Simulation summary

The reaction O-[C4H12NSi]* + WCl5 → O-WCl4* + [C4H12NSi]Cl at a full inhibitor layer of bis(dimethylamino)dimethylsilane (bound by SiMe2(NMe2)2 + H* → SiC4H12N* + C2H7N; 1.8 per nm²) on a-Al₂O₃ (7.2 OH/nm²) (1.11 nm² surface unit cell, gas-phase pressure of 10 Pa) was studied in transition-state theory on HSE06-D3(BJ)//r²SCAN+rVV10 (remark: not checked against measurements; from a constrained structure, not a true saddle; one patch of a glass that a learned potential made; the slab has a lower form; the true top may be higher; with estimated vibrations), where its log10 γ (γ = reaction probability per collision) at 400 °C equals -0.8.